Simulation summary

[HSE06 on r2SCAN geometries] Ga2O3 with an amorphous structure, Ga atom (with a share of the trapped electrons; neighbours O at 1.92, 1.95 and 1.97 Å; nearest metal Ga at 2.36 Å; 2.71 Å from the defect) at an O vacancy holding one H (charge -1; as H on metal; the missing O was bonded to 3 Ga; nearest metals Ga at 1.7 Å, Ga at 1.9 Å, Ga at 2.2 Å, Ga at 2.7 Å and Ga at 3.2 Å) (remark: such values missed their lab check; a learned potential made the glass; metals trap two of the electrons, and in HSE06 such forms are almost never as stable as charge +1; the sign means little, as η is near 1): ⁷¹Ga QCC (C_Q) = 20.0 MHz, η (EFG) = 0.97
[LAK on r2SCAN geometries] amorphous InGaZnO4 (cooled at 3 K/ps), O atom (bonded to 1 In and 2 Ga at 1.86 to 2.11 Å), defect-free, quenched sample 3 (remark: such values missed their lab check; a learned potential made the glass): ¹⁷O QCC (C_Q) = 4.48 MHz
[rev-vdW-DF2//r2SCAN+rVV10] (2×1) Si(100) with H on every dimer atom, one each, etch step H2O2(g) → H2O (near the surface, with no covalent bond to it) + O (on its neighbour Ge and a further Si), with the surface's Ge-Si parted (the first reaction of H2O2 near the Si-Ge back bond of (*Ge)(*Si)(*SiH)SiH; Ge in place of one of the site's Si neighbours), 1.18 nm² cell (remark: r2SCAN+rVV10 missed its lab check on barriers; another bond may react more easily): forward activation barrier starting from the adsorbed reactant = 0.58 eV, TS energy relative to separated reactants = 0.32 eV, activation energy of the reverse reaction = 4.25 eV, overall barrier (largest rise from any state to a later one) = 0.58 eV
[DD-RSH-CAM] 2H-tungsten diselenide, As at an interstitial site (As_i) (remark: a lower state may be missing; this method missed its lab check): minimum stable charge state = -1 e
[RPBE//rev-vdW-DF2] dissociation of adsorbed HN(CH3)2 into N(CH3)2* and H* on Si-terminated CoSi2(111) (remark: not checked against measurements): energy of reaction with all species adsorbed separately = 0.15 eV
[detailed balance with unit sticking on r2SCAN+rVV10//rev-vdW-DF2] Ir(acac)3(ads) on Ir(211), acac: acetylacetonate (remark: the same calculation in rev-vdW-DF2 missed its lab check on binding energies): log10(k_des/s⁻¹) at 200 °C = -20.8, log10(k_des/s⁻¹) at 300 °C = -13.5, log10(k_des/s⁻¹) at 400 °C = -8.3
[DFT-PBEsol] sulfur at the Σ9 (114)[1-10] symmetric tilt grain boundary in bcc molybdenum, one solute atom per 0.84 nm² (remark: only its sign in r2SCAN was checked against measurements): solute-induced change in the work of separation per solute atom in the Rice-Wang model, solute staying where cleavage leaves it (negative = embrittling) = -1.41 eV
[scalar-relativistic MP2] single gas-phase pair of neutral Mo and Re atoms, lowest electronic state found, relative to the separate atoms (remark: not checked against measurements; lacks spin-orbit coupling, which matters here): pair potential V(r) at r = 1.1 Å = 128.3 eV, pair potential V(r) at r = 1.2 Å = 74.08 eV, pair potential V(r) at r = 1.3 Å = 40.62 eV, pair potential V(r) at r = 2 Å = -3.526 eV